DFT results

crystal, space group, case, functional, result
Pd6GaAl, P4/mmm, pressurized to 1.5 GPa, PBEsol, lattice constant a 3.841 Å; lattice constant c 7.701 Å; density 10.75 g/cm³; mean distance to the nearest neighbour 2.712 Å; mean distance from the Pd site to its 12 nearest neighbours 2.718 Å
Tl3NbS2Se2, Fmm2, -3.6% biaxial strain in the (001) plane, PBEsol, lattice constant a 10.08 Å; lattice constant b 10.84 Å; lattice constant c 7.913 Å; density 7.133 g/cm³; mean distance to the nearest neighbour 2.572 Å; shortest distance from Tl to its first shell of neighbours 2.968 Å
HfNi2Si2, I4/mmm, -, PBE, lattice constant a 3.753 Å; lattice constant c 9.688 Å; density 8.570 g/cm³; mean distance to the nearest neighbour 2.391 Å
TbLaTe6, -, isolated sheet, PBEsol, lattice constant a 4.327 Å; mean distance to the nearest neighbour 3.122 Å; height between the outermost atoms 9.180 Å; shortest distance from Te to its first shell of neighbours 3.060 Å; longest distance from Te to its first shell of neighbours 3.356 Å
Zr2TiPtSi4, Pm, -1% equibiaxial strain in (001), r²SCAN, lattice constant a 4.986 Å; lattice constant b 3.679 Å; lattice constant c 7.267 Å; density 6.699 g/cm³; mean distance to the nearest neighbour 2.482 Å; shortest distance from Ti to its first shell of neighbours 2.654 Å
YSc3In2N6, Cm, -2.25% uniaxial strain parallel to [100], PBE, lattice constant a 14.07 Å; lattice constant b 3.323 Å; lattice constant c 6.560 Å; density 5.957 g/cm³; mean distance to the nearest neighbour 2.237 Å; shortest distance from In to its first shell of neighbours 2.249 Å
InGa3O6, Cm, +1% equibiaxial strain in (010), PBEsol, lattice constant a 11.58 Å; lattice constant b 3.163 Å; lattice constant c 6.817 Å; density 5.892 g/cm³; mean distance to the nearest neighbour 1.885 Å; shortest distance from Ga to its first shell of neighbours 1.793 Å
Li4NiHg2Sn, R3m, +0.8% uniaxial strain along [0001], r²SCAN, lattice constant a 4.478 Å; lattice constant c 22.79 Å; density 7.631 g/cm³; mean distance to the nearest neighbour 2.645 Å; shortest distance from Li to its first shell of neighbours 2.534 Å; longest distance from Li to its first shell of neighbours 3.372 Å